Computed values

formula & symmetry & case & functional & remark & result \\
\hline
Si3Ge (P-4m2) with Be on 6.25% of the Ge sites (7.5×10²⁰ cm⁻³) & - & ordered alloy, periodic array of neutral dopants, at the undoped r2SCAN lattice, no spin-orbit coupling & HSE06 on r2SCAN geometries & not checked against measurements & E$_{VBM}$ − E$_{F}$ (pristine host, rigid bands, equal hole concentration) 0.423 eV; g(E$_{F}$) of the undoped host in the rigid-band model at equal hole concentration 5.9e+21 per eV per cm³ \\
a single Au adatom at a B step (with a triangular microfacet) of Ru(0001) & - & - & transition-state theory on RPBE with PBEsol's prefactor & the same calculation in r2SCAN+rVV10 missed its lab check on barriers; only a scale, as the barrier is under 3 kT & hop frequency per pathway on the terrace at 250 °C 1.3e+11 s⁻¹; hop frequency per pathway on the terrace at 400 °C 2e+11 s⁻¹ \\
bromellite (beryllium monoxide) & - & B at the Be position (BBe), charge +1, C3v symmetry, atom: the defect's B, with 4 O as neighbours & r2SCAN & - & highest single-atom vibrational wavenumber with all other atoms frozen 837 1/cm; second-highest vibrational wavenumber from the single-atom partial Hessian (all other atoms frozen) 837 1/cm; lowest principal Einstein frequency of the atom with the rest of the lattice held fixed 822 1/cm \\
hexagonal lanthanum sesquioxide & P$\bar{3}$m1, No. 164 & C at the O position (CO), μ$_{tot}$(q = +3) = 1 μB, μ$_{tot}$(q = +2) = 2 μB, q = +2 in a metastable atomic configuration & HSE06 & one charge is never the lowest (negative U); a lower electronic state was found; such energies were too low in their lab check & vertical emission energy for radiative capture of an electron by the defect in charge state +3 0.10 eV; vertical defect-to-conduction-band transition energy, initial charge +2 2.33 eV \\
Zn at the symmetric Σ9 (114)[1$\bar{1}$0] tilt GB in W (bcc) & - & dopant on W site, 1.17 dopant atoms/nm² & PBEsol + spin-orbit coupling + Landauer transport & the same calculation in r2SCAN missed its lab check on pure metals' clean boundaries; may not be converged & impurity-induced excess boundary resistance (resistance × area) -0.050 fΩ m²; resistance–area product (RA) 1.55 fΩ m²; mean electron reflection probability 55.6 %; G/A (Landauer) 0.3587 ×10¹⁵ S/m² \\
a-InZnO (In:Zn = 2:1) & - & O atom (bonded to 2 In and 2 Zn; to 2 In and 1 Zn without the defect; 2.47 Å from the defect) at interstitial H (charge -1; as H on metal; nearest metals In at 1.9 Å, In at 2.0 Å, Zn at 2.5 Å, Zn at 2.8 Å and In at 3.0 Å) & HSE06 on r2SCAN geometries & such values missed their lab check; a learned potential made the glass; usually not the lowest form at this charge & ¹⁷O quadrupolar coupling constant C_Q 2.14 MHz \\
reaction Co(acac)3* → Co(CH3C(O)CHC(CH2)O)(acac)2* + H* on Si-terminated CoSi2(111) precovered with 5.4 Cl per nm² & - & 1.49 nm² cell, acac: acetylacetonate & harmonic transition-state theory on optB88-vdW//rev-vdW-DF2 & the same calculation in rev-vdW-DF2 missed its lab check on clean surfaces' barriers; may be too fast, as any rise to the separated fragments isn't counted & log10 of the forward rate coefficient in s⁻¹ at 200 °C 3.5; log10 of the forward rate coefficient in s⁻¹ at 300 °C 5.1; log10 of the forward rate coefficient in s⁻¹ at 400 °C 6.3 \\
wurtzite aluminium nitride & P6$_{3}$mc, No. 186 & Hf–Hf complex (HfAl–HfAl), charge 0, spin 1, about Cs symmetry, nucleus: Hf with 5 N at 2.05 to 2.90 Å, part of the defect and with the most spin, mean of 2 alike & DD-PBE0 on HSE06 geometries & hardly checked against measurements for such a metal; the ground state is unsure; the orbital term is left out, and may be large; the isotropic part lacks core polarization & ¹⁷⁷Hf Fermi contact hyperfine interaction 59.1 MHz; ¹⁷⁷Hf dipolar HFC A$_{dip}$ (A∥ = A$_{iso}$ + 2A_dip) 14.4 MHz \\
monolayer GaS on a polar monolayer of CuBiP2S6 & - & √3×√3 on 1×1 cells, rotated by 30°, the polar layer strained to fit, the polar layer's dipole away from GaS, which lies on its side without the Cu & r2SCAN+rVV10 & not checked against measurements & interlayer binding energy E$_{b}$ 15.37 meV/Å^2; van der Waals gap (distance between facing atomic planes) 3.190 angstrom; electric potential of the vacuum above relative to the vacuum below -0.285 V; interlayer electron transfer (polar layer → GaS) 0.72 ×10¹² cm⁻² \\
gaseous Hf(NHMe)(NMe2)3 & - & name: tris(dimethylamido)(methylamido)hafnium & ωB97X-D3(BJ) & - & stockholder (Hirshfeld) charge on Hf 0.71 e; Hirshfeld group charge of NHMe -0.19 e; minimum Hirshfeld fragment charge q(NMe₂) of one dimethylamido ligand -0.19 e; most positive Hirshfeld (stockholder) charge on a coordinated N(CH₃)₂ group -0.16 e \\
hexagonal ZnO (layered, basal planes fixed flat) with 8.33% Na cation-site occupancy and a compensating O-site vacancy fraction of 4.17% & - & zero pressure, one Zn$_{44}$Na$_{4}$O$_{46}$ SQS & LDA & not checked against measurements & a lattice parameter 3.410 angstrom; cell length c 4.389 angstrom \\
amorphous Ga-Zn oxide (Ga:Zn = 5:1) & - & O atom (neighbours Ga at 1.91 Å (which has 4 O), Zn at 2.03 Å (4 O), Ga at 2.13 Å (5 O), Ga at 2.21 Å (5 O); 3.1 Å from the defect) at an O vacancy (charge +2; the missing O was bonded to 2 Ga and 1 Zn; nearest metals Zn at 2.2 Å, Ga at 2.4 Å, Ga at 2.9 Å, Zn at 3.3 Å and Ga at 3.3 Å), 1 eV broadening, energy scale calibrated to ZnO's measured peak & r2SCAN with a full core hole & such values missed their lab check; a learned potential made the glass; includes a lasting rearrangement of the glass & O K-edge onset energy (σ = 0.25 Mb) 532.59 eV; spectral centroid E$_{c}$ of the oxygen K-edge absorption in the range 528 to 548 eV 538.37 eV; location of the 1st of 3 maxima in the O K-edge absorption cross-section 534.1 eV; O K-edge NEXAFS peak energy (2nd peak out of 3) 538.9 eV; energy position of peak 3 of 3 in the O K-edge absorption spectrum 541.0 eV \\
alpha-AlF$_{3}$(11$\bar{2}$0) & - & ligand transfer F* + Si(CH3)4 → CH3* + SiF(CH3)3, which hands CH3 to a top Al atom (originally bonded to 5 F), 1.39 nm² surface cell & ωB97M-V//r2SCAN+rVV10 & r2SCAN+rVV10 missed its lab check on barriers; a more strongly bound state lies off this path & overall activation barrier including product desorption (maximum energy increase from any state to a subsequent one) 1.07 eV \\
interstitial H in amorphous In-Sn-Zn oxide (In:Sn:Zn = 4:1:1) & - & 150-atom sample no. 6 & r2SCAN + transition-state theory & a learned potential made the glass; the activation energy is too high, to judge by measurements on In-Ga-Zn oxides & activation energy of the defect's diffusivity at charge +1, 100 to 400 °C 1.39 eV; base-10 logarithm of the diffusivity prefactor D$_{0}$ in cm²/s in the +1 charge state, 100–400 °C -1.1 \\
gaseous AcOnBu & - & name: butyl acetate & CCSD(T)//ωB97X-D3(BJ) & not checked against measurements & IE_ad (rearranged cation structure) 9.03 eV \\
zinc-blende ZnSe & F$\bar{4}$3m, No. 216 & Be at the Zn position (BeZn) & r2SCAN with HSE06 band edges & - & only stable charge state 0.00 e \\
a-InZnO (In:Zn = 5:1) & - & O atom (bonded to 3 In; 3.73 Å from the defect) at interstitial H (charge -1; as H on metal; nearest metals Zn at 1.7 Å, In at 2.0 Å, Zn at 2.5 Å, Zn at 3.2 Å and In at 3.3 Å) & LAK on r2SCAN geometries & such values missed their lab check; a learned potential made the glass; usually not the lowest form at this charge & ¹⁷O quadrupolar coupling constant C_Q 3.65 MHz \\
α-In$_{2}$Se$_{3}$-type monolayer of Al$_{2}$S$_{2}$Se (S-Al-Se-Al-S from the bottom) & - & uniform switching path, fixed lattice constants & r2SCAN & not checked against measurements & switching barrier 94.36 meV per 5-atom cell \\
beta-Ga2O3 & C2/m & Zn on Ga's site next to Zr on Ga's site, charge +1, spin 1/2, on the Ga site with 4 O at a mean 1.84 Å and the Ga site with 6 O at a mean 2.00 Å, about C1 symmetry, nucleus: O with 2 Ga at 1.90 to 2.02 Å and 1 Zn at 1.98 Å, with the most spin & HSE06 & - & PAW-sphere p spin population of the atom 0.579 electrons \\
HfZrO4 & Pc & Al on Zr's site next to W on Hf's site, polar orthorhombic phase, Hf and Zr in alternate (001) planes, charge 0, spin 1/2, about C1 symmetry, nucleus: Zr with 7 O at 2.03 to 2.31 Å, 3.45 Å from the atom with the most spin & DD-PBE0 on HSE06 geometries & - & ∫(ρ↑ − ρ↓) dV over the atom's Voronoi cell 0.001 electrons \\
germanium & Fd$\bar{3}$m, No. 227 & ordered alloy with S substituting for 1 of 16 Ge atoms, R3m Ge$_{15}$S cell, zero net charge, [111] tensile loading, transverse and shear stresses relaxed & PBEsol & - & true stress σ at a tensile strain of 1% 0.99 GPa; true stress σ at a tensile strain of 2.5% 2.26 GPa; true stress σ at a tensile strain of 5% 4.29 GPa; true stress σ at a tensile strain of 7.5% 6.11 GPa; true stress σ at a tensile strain of 10% 7.68 GPa; true stress σ at a tensile strain of 12.5% 8.82 GPa \\
reorganized amorphous Si$_{3}$N$_{4}$ surface with NH$_{2}$ and NH terminations after HCl adsorption to a coverage of 0.9 nm⁻² & - & 1.16 nm² surface cell & r2SCAN+rVV10 & a rebuilt layer, which a real surface needn't reach; one patch of a glass that a learned potential made; the starting surface has a lower form & mean Bader charge before modification of surface N bonded to 1 H of the added atoms -2.41 e; q_N from Bader analysis, averaged over surface N with 1 bonded added H, after modification -2.04 e \\
pristine TiN(100) & - & band of the Hf-Cl stretch of Cl bonded to Hf and Ti (2 modes per cell) at the reacting site after the step HfCl4 → HfCl3* + Cl*, cell area 1.2 nm² & r2SCAN+rVV10 & not checked against measurements; the product may have lower forms; less sure, as it couples to atoms that were held & per-cell infrared absorption intensity for light polarized normal to the surface 26 km/mol \\
single V atom on free-standing monolayer 1H-MoSe$_{2}$ with one Se of the top layer substituted by O & - & adatom binding site reached from the lower side & r2SCAN+rVV10 & - & Q$_{B}$(V) 0.94 e; μ_V (Hirshfeld) 3.22 μB; net spin moment 5 μB; shortest V–Se distance d$_{min}$ 2.41 angstrom; shortest V–Mo distance d$_{min}$ 2.95 angstrom \\
V_O near the SiO$_{2}$/Al$_{0.25}$Ga$_{0.75}$N interface on the polar faces of Al$_{0.25}$Ga$_{0.75}$N & - & 1.1 Å into the amorphous SiO2 from interface 2, the N face, (000-1), of Al0.25Ga0.75N against SiO2, total charge 0, reaction: Si-Si + H2O → Si-OH + H-Si & HISS & one path at one site in one model; the bonds that change differ from those named; an end point may not be fully relaxed; the reactants have a lower arrangement; not checked against measurements & E$_{IS}$ relative to neutral site + H$_{2}$O(g) -0.23 eV \\
RhCl(CO)$_{2}$(ads) → Rh(CO)$_{2}$(ads) + Cl(ads) on RhSi(011) (MnP structure, b < a < c), Si termination, Si precoverage 12.6 nm⁻² & - & surface cell area 1.58 nm² & harmonic transition-state theory on RPBE//rev-vdW-DF2 & the saddle has no imaginary mode on a rigid slab; the search may have missed a lower arrangement of the layer; the saddle is mainly another motion than the bond's breaking; may be too fast, as any rise to the separated fragments isn't counted & log10 of the reactive uptake coefficient per gas-surface collision at T = 300 °C 0.0 \\
one adsorbed Si atom on an Ni(100) substrate & - & - & r2SCAN+rVV10 & not checked against measurements & adatom adsorption energy, E$_{ads}$ = E(slab+atom) − E(slab) − E(atom) -6.045 eV \\
(101) surface of α-cristobalite SiO$_{2}$ with 4.9 Q³ silanols/nm² & - & band of the Si-O stretch of O bonded to Ge and Si (mixed with the bend of OH bonded to Ge; Ge-O stretch of O bonded to Ge and Si; 2 modes per cell) at the reacting site before the step Ge-O-H* + HfCl4 → Ge-O-HfCl3* + HCl (earlier: GeCl4 binds at O-H and loses Cl as HCl, then H2O replaces the grafted group's Cl with OH, releasing HCl (three times)), cell area 1.6 nm² & rev-vdW-DF2 & not checked against measurements & per-cell infrared absorption intensity for light polarized normal to the surface 360 km/mol \\
reaction Ni(iPr-dad)2* → Ni(CH3CH(CH3)NCHCHNC(CH3)CH3)(iPr-dad)* + H* on Ni/Si-terminated NiSi(111) precovered with 2.6 Si per nm² & - & 1.54 nm² cell, iPr-dad: 1,4-diisopropyl-1,4-diazabutadiene & rev-vdW-DF2 & this method missed its lab check on clean surfaces' barriers; DFT didn't follow the whole path & forward barrier E$_{a}$,fwd, referenced to the adsorbed reactant 0.55 eV; E$_{TS}$ relative to the gas-phase reactant -1.24 eV \\
SiO2 on the polar faces of 4H-SiC & - & O atom (bonded to 2 Si at 1.61 to 1.62 Å with an angle of 157°; 3.3 Å from the defect's centre; 2.2 Å into the amorphous SiO2 from the interface at the C face (000-1) of 4H-SiC) at a C dangling bond (backed by three Si) with added Cl (charge 0; 0.1 Å into the 4H-SiC from the interface at the C face (000-1) of 4H-SiC) in a stack & r2SCAN ΔSCF on HSE06 geometries & atoms' shifts narrowly missed their lab check; one small model of the interface & ΔE$_{B}$(O 1s) relative to the same atom in the defect-free system -0.28 eV \\
Y- and Ta-codoped o-Hf$_{0.5}$Zr$_{0.5}$O$_{2}$ (Pca2₁), Y at 6.25% and Ta at 6.25% of the cation sublattice & - & (001) film under +2% biaxial strain, one quasirandom Hf$_{14}$Zr$_{14}$Y$_{2}$Ta$_{2}$O$_{64}$ supercell, lowest of the unconstrained polarization-reversal paths found, 32 f.u. reversed & HSE06 on r2SCAN+rVV10 geometries & - & theoretical bandgap energy (at the transition state) 5.42 eV \\
4H-carborundum & - & Ga–O complex (Ga$_{Si}$–O$_{i}$), 4H polytype, charge 0, spin 1/2, on the quasi-cubic site of Si, about Cs symmetry, nucleus: Si with 1 O at 1.65 Å and 3 C at 1.84 to 1.85 Å, 2.63 Å from the atom with the most spin & PBEsol on HSE06 geometries & the isotropic part lacks core polarization & ²⁹Si isotropic hyperfine coupling constant -62.1 MHz; ²⁹Si dipolar hyperfine coupling T (A∥ = a$_{iso}$ + 2T) -3.91 MHz \\